Calculated properties

Ba2SrIn3Si3H3 (R3) was studied in MACE-MPA-0 (machine-learned potential), where its formation energy equals -0.36 eV per atom.

CS2 (Pbcn) was studied in MGGAC (remark: doubtful), where its electron effective mass equals 1.72 electron masses.